Relaxed structures from a DFT study of interstitial O near the interface of monoclinic HfO2(001) on amorphous SiO2

They can include metastable forms and reference structures, such as a clean host or a free molecule. Learned potentials proposed many of the starting structures, and made any amorphous part.

A periodic cell (Hf50O179Si39), relaxed in r2SCAN:
268
Lattice="11.4649 0 0 0.1224 11.5557 0 0 0 26.6217" pbc="T T T"
O 10.469 1.851 0.107
O 0.544 4.084 0.052
O 2.88 8.665 0.082
O 7.951 8.779 0.101
O 3.409 11.342 0.116
O 1.183 6.737 0.222
O 6.146 4.242 0.33
O 2.752 2.312 0.539
O 9.658 5.296 0.546
O 0.585 9.304 0.523
O 7.481 0.166 0.64
Hf 5.68 11.49 0.634
O 5.478 7.044 0.712
Hf 3.573 6.811 0.928
Hf 10.008 9.011 0.993
Hf 0.763 2.237 1.23
Hf 7.764 4.503 1.256
Hf 9.124 0.783 1.415
Hf 4.722 3.24 1.408
Hf 0.141 5.583 1.594
Hf 2.4 10.111 1.555
Hf 6.801 8.016 1.703
O 1.162 0.316 1.783
O 8.275 2.671 1.798
O 3.596 4.942 1.757
O 5.813 9.737 1.861
O 10.63 7.354 2.01
O 5.457 1.443 2.333
O 10.129 10.687 2.408
O 7.74 6.169 2.48
O 0.908 3.773 2.553
O 3.274 8.35 2.56
O 8.609 8.674 2.722
O 10.796 1.753 2.75
O 6.289 4.02 2.837
O 3.819 10.97 2.809
O 1.643 6.272 2.857
O 3.554 2.877 3.244
O 10.318 5.115 3.238
O 8.143 0.561 3.297
O 1.237 9.742 3.284
O 5.862 7.578 3.493
Hf 0.205 0.007 3.665
Hf 7.141 2.292 3.69
Hf 2.609 4.634 3.715
Hf 9.486 6.969 3.718
Hf 4.822 9.366 3.741
Hf 3.962 1.063 4.028
Hf 1.764 7.94 4.135
Hf 8.662 10.302 4.104
Hf 10.854 3.357 4.164
Hf 6.314 5.69 4.184
O 1.927 0.807 4.408
O 8.846 3.045 4.505
O 4.317 5.395 4.485
O 6.647 10.029 4.45
O 11.218 7.559 4.572
O 5.858 1.317 5.027
O 1.305 3.641 5.111
O 8.219 5.928 5.128
O 10.542 10.551 5.056
O 3.642 8.254 5.159
O 11.142 1.471 5.346
O 6.595 3.784 5.396
O 2.061 6.08 5.431
O 8.94 8.387 5.377
O 4.369 10.73 5.355
O 3.59 2.043 5.913
O 1.356 8.969 5.932
O 8.273 11.295 5.933
O 10.492 4.379 5.972
O 5.954 6.593 6.06
Hf 1.586 1.736 6.294
Hf 10.845 8.616 6.349
Hf 6.273 10.955 6.299
Hf 8.473 4.053 6.358
Hf 3.924 6.355 6.387
Hf 9.9 0.412 6.716
Hf 5.314 2.746 6.72
Hf 3.105 9.651 6.746
Hf 0.771 5.06 6.797
Hf 7.7 7.342 6.797
O 2.131 11.441 7.04
O 8.963 2.231 7.132
O 4.363 4.53 7.145
O 6.71 9.118 7.101
O 11.312 6.852 7.242
O 6.207 1.042 7.657
O 1.651 3.348 7.719
O 10.878 10.271 7.652
O 8.575 5.646 7.782
O 4.003 7.952 7.771
O 4.778 10.514 7.936
O 0.096 1.285 7.956
O 7.013 3.621 8.004
O 9.348 8.188 8.036
O 2.443 5.913 8.052
O 8.824 0.076 8.526
O 4.278 2.425 8.548
O 2.007 9.294 8.515
O 11.154 4.702 8.635
O 6.665 7.027 8.693
Hf 7.908 1.867 8.909
Hf 5.664 8.8 8.947
Hf 1.086 11.107 8.882
Hf 3.321 4.202 8.983
Hf 10.23 6.509 9.078
Hf 4.703 0.59 9.289
Hf 0.161 2.886 9.38
Hf 7.099 5.198 9.446
Hf 9.383 9.825 9.36
Hf 2.494 7.55 9.46
O 2.706 0.244 9.67
O 7.393 9.528 9.724
O 9.635 2.431 9.871
O 5.093 4.88 9.868
O 0.53 7.094 9.926
O 11.264 10.116 10.21
O 6.592 0.827 10.255
O 2.026 3.162 10.31
O 8.964 5.377 10.421
O 4.43 7.722 10.398
O 7.332 3.282 10.545
O 5.136 10.219 10.515
O 0.459 0.981 10.551
O 2.829 5.59 10.646
O 9.691 7.913 10.727
O 4.319 1.602 11.08
O 2.113 8.832 11.116
O 8.97 10.944 11.141
O 11.255 3.852 11.269
Hf 2.315 1.192 11.535
O 6.712 6.098 11.525
Hf 9.216 3.608 11.6
Hf 4.707 5.904 11.641
Hf 7.063 10.441 11.604
Hf 0.119 8.241 11.715
Hf 6.133 2.177 11.802
Hf 10.754 11.521 11.838
Hf 3.86 9.449 11.907
Hf 1.56 4.572 12.038
Hf 8.418 7.006 12.366
O 7.53 8.737 12.366
O 3.033 11.129 12.361
O 5.008 3.831 12.502
O 1.466 6.869 12.58
O 11.001 9.821 12.72
O 9.641 1.639 12.803
O 7.212 0.648 12.884
O 2.539 2.867 12.854
O 4.013 7.696 13.012
O 7.608 3.054 13.06
O 9.362 4.911 13.102
O 5.468 10.479 13.087
O 0.701 0.642 13.15
O 10.487 7.052 13.163
O 3.289 5.375 13.282
O 4.775 1.563 13.62
Si 3.996 3.07 13.553
Si 2.719 6.868 13.6
Si 8.251 1.685 13.655
O 0.488 4.766 13.665
Si 10.598 5.57 13.937
Si 5.036 0.012 14.246
O 8.075 6.897 14.345
O 1.603 9.803 14.267
Si 0.844 11.274 14.469
O 3.875 3.484 15.066
O 2.302 7.382 15.081
O 3.94 10.967 15.082
O 10.801 11.021 15.066
O 8.206 1.648 15.279
O 6.141 0.213 15.397
O 10.421 5.391 15.538
Si 1.597 8.774 15.536
O 8.946 9.108 15.5
O 1.55 0.399 15.708
Si 8.222 7.656 15.742
O 11.506 8.61 15.92
Si 10.338 9.753 15.979
Si 6.893 1.355 16.24
Si 2.914 11.088 16.308
O 6 2.711 16.43
O 6.759 7.844 16.381
Si 4.608 3.558 16.49
O 2.416 9.577 16.698
O 4.788 5.137 16.768
O 9.034 6.912 16.967
Si 10.258 5.864 17.07
O 3.542 2.95 17.531
O 10.203 10.271 17.487
O 3.457 0.292 17.558
O 0.151 6.58 17.586
O 4.576 7.69 17.649
O 7.208 0.755 17.708
Si 6.091 8.29 17.765
Si 4.206 6.128 17.917
O 6.321 9.877 17.866
O 2.625 5.969 18.096
O 10.015 4.677 18.193
Si 3.097 1.654 18.371
O 1.517 1.64 18.671
Si 7.034 11.052 18.719
Si 1.215 6.34 18.77
O 6.684 7.649 19.149
Si 10.06 10.527 19.06
O 4.973 5.641 19.255
O 10.756 0.307 19.432
O 8.467 10.649 19.379
Si 10.725 4.333 19.642
O 3.98 1.697 19.705
O 0.674 5.125 19.69
O 1.363 7.667 19.662
Si 0.392 1.415 19.818
O 11.017 2.779 19.917
O 10.748 9.315 19.894
O 5.95 11.351 19.877
Si 6.168 6.395 20.031
O 7.4 5.397 20.287
Si 0.728 8.877 20.496
O 1.803 10.099 20.451
Si 4.815 0.743 20.698
O 9.814 4.789 20.901
O 1.182 0.981 21.188
O 5.816 1.664 21.55
Si 8.343 4.927 21.513
O 5.522 6.801 21.472
Si 2.186 11.212 21.582
O 3.793 11.501 21.556
O 5.229 4.173 21.96
O 7.749 3.518 22.108
O 0.537 8.456 22.055
Si 6.237 2.968 22.373
Si 5.054 5.679 22.544
O 8.339 6.08 22.672
O 1.702 10.593 23.022
O 3.562 5.845 23.078
Si 0.735 9.316 23.41
O 6.021 5.787 23.841
O 6.048 2.506 23.92
O 10.763 9.807 23.945
Si 7.446 6.494 23.964
O 7.249 8.08 24.179
O 10.112 0.704 24.337
O 1.712 4.7 24.344
O 11.244 2.986 24.413
Si 3.218 5.215 24.541
O 8.28 10.391 24.519
O 3.496 1.497 24.616
O 1.319 8.393 24.6
O 10.726 5.502 24.763
Si 9.816 10.765 24.812
Si 4.79 2.477 24.916
O 4.143 3.944 24.936
Si 0.348 4.358 25.064
Si 11.078 1.62 25.212
O 5.746 11.278 25.231
O 8.166 5.951 25.311
Si 7.391 9.272 25.251
O 1.104 1.068 25.683
O 3.44 6.282 25.675
O 5.886 9.876 25.671
Si 9.7 6.198 25.79
Si 2.738 1.114 25.996
O 10.135 7.716 26.005
Si 1.383 8.216 26.199
O 5.199 1.942 26.409
O 9.988 10.754 26.425

A periodic cell (Hf50O179Si39, charge +1, net moment 1 μB), relaxed in r2SCAN:
268
Lattice="11.4649 0 0 0.1224 11.5557 0 0 0 26.6217" pbc="T T T"
O 10.47 1.814 0.108
O 0.527 4.082 0.069
O 2.871 8.68 0.078
O 7.874 8.835 0.082
O 3.49 11.344 0.1
O 1.168 6.756 0.217
O 6.156 4.216 0.315
O 2.772 2.304 0.544
O 9.65 5.302 0.543
O 0.576 9.329 0.507
O 7.349 0.16 0.649
O 5.436 7.033 0.742
Hf 3.523 6.811 0.95
Hf 10.004 9.021 0.995
Hf 5.553 11.546 0.986
Hf 0.756 2.237 1.232
Hf 7.771 4.493 1.252
Hf 9.053 0.765 1.384
Hf 4.717 3.274 1.392
Hf 0.139 5.588 1.598
Hf 2.392 10.113 1.552
O 3.594 4.93 1.741
Hf 6.807 7.969 1.694
O 1.191 0.321 1.777
O 8.271 2.662 1.789
O 5.83 9.708 1.848
O 10.637 7.365 2.005
O 5.476 1.474 2.391
O 10.117 10.703 2.389
O 7.743 6.164 2.469
O 0.919 3.777 2.557
O 3.284 8.391 2.56
O 10.799 1.756 2.741
O 8.607 8.676 2.705
O 3.93 11.029 2.716
O 6.295 4.021 2.832
O 1.684 6.291 2.824
O 10.33 5.125 3.236
O 8.118 0.562 3.28
O 3.578 2.89 3.252
O 1.258 9.761 3.276
O 5.881 7.588 3.5
Hf 0.198 0.024 3.662
Hf 7.163 2.32 3.726
Hf 2.61 4.638 3.725
Hf 9.493 6.979 3.721
Hf 4.83 9.354 3.755
Hf 3.949 1.089 4.081
Hf 1.768 7.946 4.143
Hf 8.663 10.304 4.105
Hf 10.871 3.362 4.168
Hf 6.319 5.689 4.197
O 1.933 0.8 4.407
O 6.643 10.046 4.436
O 8.863 3.055 4.504
O 4.322 5.404 4.476
O 11.226 7.568 4.563
O 5.862 1.335 5.042
O 10.545 10.564 5.04
O 1.319 3.644 5.112
O 8.229 5.939 5.123
O 3.65 8.26 5.155
O 11.149 1.479 5.34
O 4.36 10.739 5.332
O 6.612 3.794 5.396
O 2.064 6.089 5.419
O 8.946 8.4 5.365
O 3.589 2.047 5.932
O 1.36 8.975 5.925
O 8.272 11.303 5.923
O 10.504 4.385 5.969
O 5.958 6.593 6.06
Hf 1.578 1.743 6.315
Hf 6.273 10.965 6.303
Hf 8.488 4.066 6.373
Hf 3.927 6.36 6.394
Hf 10.847 8.622 6.355
Hf 9.899 0.42 6.722
Hf 5.326 2.758 6.742
Hf 0.777 5.07 6.81
Hf 7.703 7.352 6.803
Hf 3.104 9.658 6.757
O 2.132 11.447 7.037
O 8.964 2.238 7.128
O 4.366 4.536 7.142
O 6.709 9.126 7.088
O 11.317 6.862 7.237
O 10.88 10.277 7.643
O 6.211 1.044 7.66
O 1.653 3.35 7.722
O 8.579 5.653 7.779
O 4.004 7.957 7.767
O 4.777 10.521 7.926
O 0.096 1.291 7.952
O 7.016 3.626 8.005
O 2.447 5.916 8.048
O 9.349 8.195 8.028
O 8.827 0.083 8.52
O 2.008 9.3 8.512
O 4.288 2.437 8.554
O 11.157 4.71 8.631
O 6.671 7.037 8.687
Hf 7.911 1.873 8.92
Hf 1.086 11.114 8.889
Hf 3.324 4.21 8.995
Hf 5.665 8.808 8.951
Hf 10.229 6.518 9.086
Hf 4.703 0.595 9.298
Hf 0.161 2.895 9.391
Hf 9.382 9.829 9.367
Hf 7.099 5.209 9.46
Hf 2.496 7.556 9.471
O 2.705 0.256 9.665
O 7.391 9.54 9.717
O 9.636 2.438 9.869
O 5.094 4.888 9.868
O 0.532 7.097 9.926
O 11.265 10.126 10.206
O 6.594 0.837 10.256
O 2.029 3.173 10.311
O 8.97 5.382 10.415
O 4.436 7.732 10.395
O 7.334 3.29 10.548
O 5.134 10.23 10.511
O 0.46 0.99 10.551
O 2.833 5.601 10.649
O 9.692 7.923 10.72
O 4.319 1.608 11.081
O 2.115 8.833 11.115
O 8.971 10.951 11.137
O 11.255 3.857 11.269
Hf 2.313 1.201 11.543
O 6.714 6.102 11.52
Hf 9.216 3.613 11.61
Hf 7.062 10.454 11.607
Hf 4.707 5.909 11.653
Hf 0.119 8.244 11.721
Hf 6.132 2.186 11.811
Hf 10.755 11.529 11.844
Hf 3.865 9.455 11.912
Hf 1.559 4.582 12.05
O 3.028 11.131 12.35
Hf 8.413 7.017 12.379
O 7.523 8.745 12.358
O 5.006 3.841 12.504
O 1.467 6.871 12.583
O 10.997 9.824 12.714
O 9.641 1.649 12.801
O 7.215 0.655 12.884
O 2.54 2.876 12.857
O 4.015 7.693 13.007
O 0.704 0.65 13.149
O 7.609 3.059 13.064
O 9.355 4.924 13.1
O 5.464 10.491 13.086
O 10.483 7.059 13.162
O 3.286 5.379 13.289
O 4.779 1.574 13.617
Si 3.996 3.08 13.562
Si 2.718 6.875 13.606
Si 8.253 1.69 13.661
O 0.478 4.771 13.666
Si 10.59 5.577 13.943
Si 5.036 0.022 14.251
O 8.067 6.911 14.349
O 1.603 9.815 14.266
Si 0.844 11.287 14.474
O 3.876 3.488 15.075
O 2.303 7.396 15.082
O 3.934 10.988 15.083
O 10.796 11.03 15.054
O 8.21 1.651 15.283
O 6.145 0.22 15.396
O 10.41 5.398 15.54
Si 1.597 8.788 15.539
O 8.943 9.116 15.501
O 1.545 0.411 15.715
Si 8.215 7.667 15.75
O 11.505 8.625 15.921
Si 10.334 9.765 15.976
Si 6.895 1.36 16.245
Si 2.913 11.104 16.316
O 6.006 2.718 16.429
O 6.752 7.851 16.389
Si 4.614 3.565 16.498
O 2.418 9.59 16.699
O 4.794 5.144 16.771
O 9.026 6.919 16.971
Si 10.248 5.869 17.074
O 3.554 2.959 17.545
O 10.2 10.294 17.48
O 3.456 0.304 17.566
O 0.141 6.587 17.586
O 7.205 0.757 17.713
O 4.567 7.693 17.653
Si 6.081 8.293 17.774
Si 4.196 6.131 17.916
O 6.317 9.878 17.876
O 2.613 5.967 18.081
O 10.006 4.683 18.196
Si 3.102 1.666 18.383
O 1.522 1.657 18.683
Si 7.033 11.055 18.724
Si 1.21 6.343 18.765
Si 10.06 10.539 19.055
O 6.665 7.647 19.162
O 4.948 5.642 19.263
O 10.758 0.316 19.436
O 8.468 10.655 19.383
Si 10.718 4.341 19.645
O 3.984 1.701 19.721
O 0.665 5.136 19.693
O 1.369 7.672 19.654
Si 0.39 1.427 19.822
O 11.011 2.789 19.927
O 10.75 9.321 19.881
O 5.952 11.354 19.886
Si 6.146 6.391 20.036
O 7.375 5.388 20.295
Si 0.727 8.881 20.482
O 1.803 10.103 20.453
Si 4.814 0.739 20.707
O 9.804 4.799 20.904
O 1.179 0.988 21.195
Si 8.333 4.931 21.511
O 5.501 6.781 21.486
O 5.817 1.641 21.585
Si 2.18 11.218 21.58
O 3.789 11.5 21.569
O 5.219 4.145 21.987
O 0.527 8.459 22.044
O 7.749 3.522 22.124
Si 6.245 2.954 22.388
Si 5.042 5.655 22.553
O 8.321 6.093 22.67
O 1.686 10.599 23.024
O 3.557 5.802 23.112
Si 0.727 9.316 23.394
O 6.076 2.491 23.947
O 6.009 5.773 23.855
Si 7.423 6.497 23.956
O 10.75 9.783 23.955
O 7.187 8.088 24.176
O 10.135 0.692 24.326
O 11.224 2.987 24.433
O 1.729 4.651 24.386
O 5.2 10.296 24.452
O 8.262 10.409 24.473
O 3.539 1.47 24.615
Si 3.229 5.181 24.579
O 1.316 8.394 24.589
O 10.741 5.521 24.776
Si 9.806 10.763 24.791
Si 4.824 2.454 24.944
O 4.16 3.917 25.015
Si 0.342 4.355 25.077
Si 11.088 1.608 25.213
Si 7.387 9.286 25.215
O 8.157 5.97 25.305
O 5.891 10.08 25.587
O 1.129 1.07 25.683
O 3.432 6.267 25.701
Si 9.69 6.205 25.787
Si 2.764 1.116 25.993
O 10.083 7.735 26.013
Si 1.374 8.231 26.185
O 5.222 1.853 26.423
O 9.915 10.756 26.413

A periodic cell (Hf50O179Si39, charge +1, net moment 1 μB), relaxed in r2SCAN:
268
Lattice="11.4649 0 0 0.1224 11.5557 0 0 0 26.6217" pbc="T T T"
O 7.803 8.835 0.016
O 10.459 1.856 0.124
O 0.559 4.109 0.078
O 2.874 8.708 0.085
O 1.171 6.786 0.238
O 3.427 11.394 0.153
O 6.151 4.237 0.323
O 0.572 9.352 0.515
O 2.768 2.351 0.56
O 9.685 5.305 0.572
O 7.36 0.174 0.691
O 5.421 7.025 0.755
Hf 5.446 0.023 0.999
Hf 3.506 6.825 0.965
Hf 10.006 9.044 1.005
Hf 0.751 2.264 1.246
Hf 7.772 4.514 1.249
Hf 9.062 0.794 1.409
Hf 4.718 3.3 1.412
Hf 0.148 5.609 1.617
Hf 2.389 10.143 1.567
Hf 6.795 7.992 1.665
O 1.175 0.348 1.792
O 8.266 2.687 1.8
O 3.587 4.948 1.758
O 5.796 9.716 1.812
O 10.646 7.394 2.016
O 5.481 1.51 2.412
O 10.12 10.723 2.407
O 7.75 6.192 2.456
O 0.917 3.8 2.574
O 3.276 8.413 2.567
O 8.596 8.705 2.68
O 3.932 11.052 2.732
O 10.791 1.783 2.753
O 6.3 4.053 2.836
O 1.693 6.313 2.835
O 8.131 0.593 3.305
O 3.578 2.912 3.271
O 10.339 5.155 3.255
O 1.257 9.786 3.292
O 5.888 7.613 3.492
Hf 0.195 0.048 3.676
Hf 7.159 2.347 3.735
Hf 2.611 4.657 3.74
Hf 9.487 7.004 3.717
Hf 4.827 9.37 3.754
Hf 3.952 1.107 4.093
Hf 8.662 10.323 4.107
Hf 10.87 3.385 4.181
Hf 6.32 5.718 4.193
Hf 1.766 7.968 4.151
O 1.934 0.822 4.415
O 6.64 10.076 4.42
O 8.864 3.083 4.508
O 4.325 5.428 4.479
O 11.223 7.589 4.566
O 5.865 1.352 5.054
O 1.32 3.661 5.126
O 8.229 5.958 5.122
O 10.545 10.579 5.051
O 3.652 8.277 5.157
O 11.148 1.496 5.347
O 4.361 10.753 5.338
O 6.609 3.811 5.399
O 2.065 6.104 5.425
O 8.94 8.419 5.354
O 3.59 2.058 5.945
O 1.36 8.986 5.936
O 8.273 11.306 5.931
O 10.503 4.398 5.982
O 5.958 6.61 6.06
Hf 1.579 1.756 6.322
Hf 6.273 10.979 6.304
Hf 8.487 4.079 6.376
Hf 3.929 6.372 6.397
Hf 10.845 8.636 6.355
Hf 9.899 0.43 6.727
Hf 5.33 2.77 6.748
Hf 0.779 5.083 6.817
Hf 7.704 7.365 6.802
Hf 3.107 9.672 6.76
O 2.132 11.459 7.041
O 8.961 2.248 7.127
O 4.367 4.548 7.143
O 6.705 9.136 7.081
O 11.318 6.873 7.239
O 6.214 1.052 7.664
O 1.656 3.36 7.731
O 10.883 10.287 7.65
O 8.581 5.665 7.782
O 4.006 7.968 7.769
O 4.78 10.532 7.927
O 0.097 1.301 7.957
O 7.017 3.636 8.007
O 2.449 5.926 8.05
O 9.349 8.207 8.02
O 8.831 0.093 8.524
O 2.014 9.312 8.517
O 4.295 2.446 8.561
O 11.162 4.721 8.639
O 6.672 7.045 8.685
Hf 7.913 1.88 8.921
Hf 5.667 8.816 8.948
Hf 1.089 11.123 8.893
Hf 3.326 4.217 8.995
Hf 10.232 6.528 9.084
Hf 4.707 0.602 9.3
Hf 0.165 2.902 9.394
Hf 9.389 9.836 9.367
Hf 7.102 5.217 9.461
Hf 2.499 7.565 9.47
O 2.709 0.264 9.667
O 7.396 9.548 9.709
O 9.64 2.445 9.867
O 5.097 4.894 9.866
O 0.536 7.106 9.924
O 11.273 10.131 10.211
O 6.599 0.841 10.258
O 2.037 3.176 10.317
O 8.972 5.393 10.421
O 4.44 7.737 10.395
O 5.138 10.233 10.508
O 0.464 0.996 10.557
O 7.337 3.295 10.55
O 2.836 5.606 10.646
O 9.697 7.934 10.708
O 4.324 1.606 11.088
O 2.12 8.837 11.117
O 8.977 10.956 11.136
O 11.259 3.857 11.27
Hf 2.319 1.199 11.548
O 6.714 6.102 11.511
Hf 9.22 3.611 11.609
Hf 4.71 5.91 11.65
Hf 7.069 10.453 11.601
Hf 0.124 8.251 11.718
Hf 6.139 2.186 11.813
Hf 10.759 11.531 11.847
Hf 3.872 9.453 11.91
Hf 1.57 4.578 12.044
O 7.531 8.742 12.347
Hf 8.416 7.011 12.361
O 3.034 11.128 12.353
O 5.011 3.836 12.504
O 1.47 6.877 12.583
O 10.994 9.825 12.719
O 9.645 1.647 12.805
O 7.219 0.653 12.885
O 2.546 2.871 12.863
O 4.021 7.69 13.003
O 7.613 3.057 13.07
O 9.366 4.917 13.096
O 10.483 7.059 13.146
O 5.475 10.485 13.075
O 0.705 0.638 13.159
O 3.29 5.376 13.28
O 4.782 1.565 13.625
Si 4.005 3.074 13.563
Si 2.724 6.87 13.6
Si 8.256 1.686 13.664
O 0.49 4.77 13.658
Si 10.603 5.58 13.925
Si 5.043 0.008 14.246
O 8.043 6.878 14.324
O 1.606 9.793 14.263
Si 0.851 11.266 14.478
O 3.897 3.495 15.074
O 2.317 7.376 15.083
O 3.945 10.945 15.065
O 10.81 11.005 15.079
O 8.211 1.636 15.286
O 6.148 0.197 15.395
O 8.953 9.072 15.443
O 10.431 5.414 15.52
Si 1.603 8.763 15.534
O 1.567 0.388 15.71
Si 8.201 7.64 15.72
O 11.511 8.585 15.906
Si 10.332 9.716 15.957
Si 6.9 1.332 16.25
Si 2.932 11.07 16.302
O 6.007 2.686 16.445
O 6.742 7.854 16.361
Si 4.62 3.541 16.506
O 2.421 9.565 16.696
O 4.806 5.114 16.806
O 9 6.89 16.949
Si 10.236 5.857 17.055
O 3.501 0.268 17.541
O 3.545 2.925 17.533
O 10.145 10.193 17.472
O 0.104 6.584 17.616
O 7.213 0.714 17.711
O 4.57 7.662 17.66
Si 6.088 8.251 17.768
Si 4.183 6.106 17.932
O 6.306 9.836 17.907
O 9.998 4.626 18.126
O 2.595 5.958 18.06
Si 3.107 1.619 18.358
O 1.524 1.564 18.629
Si 7.03 11.022 18.731
Si 1.19 6.287 18.767
Si 10.038 10.448 19.045
O 6.697 7.563 19.125
O 4.905 5.625 19.299
O 10.773 0.205 19.398
O 8.457 10.608 19.397
Si 10.715 4.242 19.558
O 0.669 5.021 19.629
O 3.962 1.665 19.712
O 1.334 7.566 19.729
Si 0.386 1.337 19.76
O 10.987 2.685 19.813
O 10.711 9.221 19.873
O 5.96 11.351 19.894
Si 6.16 6.331 20.024
O 7.359 5.285 20.26
Si 0.68 8.802 20.506
O 1.755 10.024 20.45
Si 4.775 0.694 20.702
O 9.799 4.668 20.82
O 1.165 0.932 21.148
Si 8.335 4.768 21.439
O 5.572 6.762 21.487
O 3.755 11.417 21.526
O 5.707 1.595 21.646
Si 2.147 11.156 21.552
O 7.752 3.354 22.033
O 5.273 4.149 22.043
O 0.463 8.431 22.078
Si 6.235 2.894 22.4
Si 5.095 5.67 22.58
O 8.382 5.865 22.644
O 1.659 10.575 23.011
O 3.604 5.826 23.124
Si 0.694 9.309 23.41
O 6.052 5.843 23.883
Si 7.55 6.381 23.917
O 6.105 2.471 23.975
O 7.588 7.992 24.025
O 10.737 9.807 23.989
O 10.129 0.729 24.344
O 11.199 3.038 24.448
O 1.764 4.629 24.372
O 8.255 10.452 24.491
O 3.543 1.492 24.641
Si 3.254 5.191 24.58
O 1.297 8.398 24.605
O 10.813 5.585 24.806
Si 9.799 10.803 24.813
O 5.822 9.598 24.861
Si 4.841 2.463 24.962
O 4.202 3.937 25.005
Si 0.377 4.383 25.087
Si 7.478 9.18 25.086
Si 11.073 1.658 25.228
O 8.21 5.855 25.306
O 5.394 10.706 25.44
O 1.117 1.13 25.694
O 3.416 6.269 25.716
Si 9.718 6.198 25.813
Si 2.749 1.162 26.015
O 10.034 7.745 26.042
Si 1.38 8.256 26.199
O 9.908 10.785 26.434
O 5.22 1.88 26.452
